Simulation summary

r2SCAN predicts that rhombohedral SnHfGe2 (R3m, No. 160) has a density of states within about 0.4 eV of the Fermi level of 0.153 states/eV per atom.

r2SCAN predicts that a gallium dopant on a tin site (Ga_{Sn}) in hexagonal Mn3Sn (P63/mmc, No. 194) (on 1 of 6 sublattice sites) has a density of states within about 0.4 eV of the Fermi level of 0.752 states/eV per atom, a spin polarisation near the Fermi level of -49.27 %, a net spin moment of the cell of 67.37 μB and a largest spin moment on one atom of 3.748 μB.

PBEsol gives a nitrogen dopant on a silicon site (N_{Si}) in orthorhombic MgB2Si2 (Pnnm, No. 58) (N doping level: 12.5%) a density of states within about 0.4 eV of the Fermi level of 0.298 states/eV per atom.

r2SCAN gives a hafnium dopant on a titanium site (Hf_{Ti}) in TiSi2-type TiGe2 (Hf doping level: 8.33%) a density of states within about 0.4 eV of the Fermi level of 0.363 states/eV per atom.

WC predicts that hexagonal BaPtSb (P-6m2, No. 187) (remark: doubtful) has a density of states within about 0.4 eV of the Fermi level of 0.570 states/eV per atom.

PBEsol predicts that orthorhombic MoGaAs (Fmm2, No. 42) (with +0.8% equibiaxial strain applied parallel to (110)) has a density of states within about 0.4 eV of the Fermi level of 0.281 states/eV per atom.

LAK gives hexagonal MoN (P63/mmc, No. 194) a density of states within about 0.4 eV of the Fermi level of 0.374 states/eV per atom.

LDA gives a neutral missing yttrium atom (v_{Y}) (16-fold site) in tetragonal Y3Si2F (P-4m2, No. 115) (calculated in a cell of 24 atoms) a density of states within about 0.4 eV of the Fermi level of 0.573 states/eV per atom.

PBEsol gives W substituting for Nb in TaNb2Co3 (P4/mmm) (1 in 8) a density of states within about 0.4 eV of the Fermi level of 1.171 states/eV per atom, a spin polarisation near the Fermi level of -12.15 %, a net spin moment of the cell of 20.27 μB and a largest spin moment on one atom of 1.408 μB.

r2SCAN gives monoclinic V2TaTiC4 (P2/c, No. 13) a density of states within about 0.4 eV of the Fermi level of 0.410 states/eV per atom.

GFN1-xTB (tight binding) predicts that an aluminum dopant on a tin site (Al_{Sn}) in trigonal ordered Sn0.125Si0.375Ge0.5 (P3m1, No. 156) (on 1 of 4 sublattice sites) has a density of states within about 0.4 eV of the Fermi level of 0.130 states/eV per atom.

PBEsol predicts that Ga substituting for Si in C54 TiSi2 (Fddd) (4.17% Ga) has a density of states within about 0.4 eV of the Fermi level of 0.383 states/eV per atom.

PBE gives trigonal Co2Pd2Ag5Sn3 (P3m1, No. 156) a density of states within about 0.4 eV of the Fermi level of 0.573 states/eV per atom, a spin polarisation near the Fermi level of -45.53 % and a largest spin moment on one atom of 1.788 μB.

PBE+D3 predicts that orthorhombic ordered Sn0.5Ge0.25Si0.25 (Pmm2, No. 25) has a density of states within about 0.4 eV of the Fermi level of 0.104 states/eV per atom.

PBE predicts that a neutral missing copper atom (v_{Cu}) (site 1 of 2) in orthorhombic LiCu3 (Fmmm, No. 69) (32-atom simulation cell, -0.5% equibiaxial strain parallel to (110)) has a density of states within about 0.4 eV of the Fermi level of 0.323 states/eV per atom.

r2SCAN predicts that tetragonal LaCo2Ge2 (I4/mmm, No. 139) has a density of states within about 0.4 eV of the Fermi level of 0.741 states/eV per atom.

PBEsol predicts that a neutral C vacancy in Ga2CO (P3m1) (36-atom cell) has a density of states within about 0.4 eV of the Fermi level of 0.060 states/eV per atom.

PBEsol predicts that Sb substituting for Sn (site 2 of 2) in SnGeSi3 (R3m) (1 in 6) (remark: doubtful: it relaxed to a cell whose proportions differ from the given one's by over 8%) has a density of states within about 0.4 eV of the Fermi level of 0.149 states/eV per atom.

r2SCAN predicts that rhombohedral BeNi (R-3m, No. 166) has a density of states within about 0.4 eV of the Fermi level of 0.366 states/eV per atom.

GFN1-xTB (tight binding) gives a neutral Nb vacancy in NbMoSe4 (P-6m2) (24-atom cell) a density of states within about 0.4 eV of the Fermi level of 0.632 states/eV per atom.

PBE predicts that Fe substituting for Mn in L12 MnNi3 (Pm-3m) (1 in 8) has a density of states within about 0.4 eV of the Fermi level of 0.948 states/eV per atom, a spin polarisation near the Fermi level of -8.75 %, a net spin moment of the cell of 40.56 μB and a largest spin moment on one atom of 3.252 μB.

PBEsol predicts that a chlorine dopant on a carbon site (Cl_{C}) in cubic Ti4C3N (Pm-3m, No. 221) (on 1 of 12 sublattice sites) has a density of states within about 0.4 eV of the Fermi level of 0.276 states/eV per atom.

vdW-DF-C09 predicts that a neutral missing titanium atom (v_{Ti}) in monoclinic ordered Hf0.5Ti0.5Si (P21/m, No. 11) (calculated in a cell of 32 atoms) has a density of states within about 0.4 eV of the Fermi level of 0.438 states/eV per atom.

LDA predicts that cubic Ti4Cu2O (F-43m, No. 216) has a density of states within about 0.4 eV of the Fermi level of 1.048 states/eV per atom.

PBE predicts that Na substituting for Hf (site 2 of 2) in Hf3NbN4 (C2/m) (16.7% Na) has a density of states within about 0.4 eV of the Fermi level of 0.213 states/eV per atom.

PBEsol gives a boron dopant on a nitrogen site (B_{N}) in rock-salt ZrN (on 1 of 16 sublattice sites) a density of states within about 0.4 eV of the Fermi level of 0.316 states/eV per atom.

SCAN predicts that monoclinic ordered GeS1.25Se0.75 (Cm, No. 8) has a density of states within about 0.4 eV of the Fermi level of 0.169 states/eV per atom.

r2SCAN gives a neutral lattice vacancy (v_{Al}) in hcp Al (calculated in a cell of 48 atoms) (remark: doubtful) a density of states within about 0.4 eV of the Fermi level of 0.397 states/eV per atom.

r2SCAN predicts that a tin dopant on an aluminum site (Sn_{Al}) (site 1 of 2) in rhombohedral Al4Hf3C6 (R-3m, No. 166) (Sn doping level: 25%) has a density of states within about 0.4 eV of the Fermi level of 0.075 states/eV per atom.

PBE gives rhombohedral ZrTaCN (R3m, No. 160) a density of states within about 0.4 eV of the Fermi level of 0.304 states/eV per atom.

optB88-vdW predicts that a silver dopant on a copper site (Ag_{Cu}) in cubic NiCuSi (F-43m, No. 216) (on 1 of 8 sublattice sites) has a density of states within about 0.4 eV of the Fermi level of 0.469 states/eV per atom.

r2SCAN gives Ag substituting for Cu (site 1 of 3) in AuCuSn2 (P312) (16.7% Ag) a density of states within about 0.4 eV of the Fermi level of 0.338 states/eV per atom.